First-principles data

DFT (r2SCAN) run on wurtzite GaN in P63mc, P on N's site, neutral finished: nearest-neighbor P–Ga distance (3 Ga atoms) = 2.20 angstrom, radial force constant kr between P and each of its 3 nearest Ga neighbours = 12.4 eV/Å², d(P–Ga) for the 4th nearest Ga atom = 2.21 angstrom, P–Ga stretching force constant for the 4th nearest Ga atom = 11.5 eV/Å²
DFT (PBEsol) run on gallium arsenide, P-on-As substitution, charge state q = 0 finished: nearest-neighbor P–Ga distance (4 Ga atoms) = 2.40 angstrom, radial force constant kr between P and each of its 4 nearest Ga neighbours = 5.7 eV/Å²